- non-crystalline Y2Si2O7, reaction Y-O + NH3 → Y-NH2 + H-O of one molecule with one Y-O bond, at one 2.39 Å bond picked for a low transition state, with the attacked Y bonded to 8 O, and the leaving O to 1 Si and 2 Y at angles of 92° and 112° to the bond, with the molecule beside it, before it reacts: r2SCAN+rVV10 (remark: a learned potential made the glass; other bonds change too) atoms-in-molecules (AIM) charge on the Y undergoing attack 2.28 e, QTAIM charge of the leaving O atom -1.56 e, Bader charge on the N atom of the molecule -1.37 e, transferred-H Bader charge 0.48 e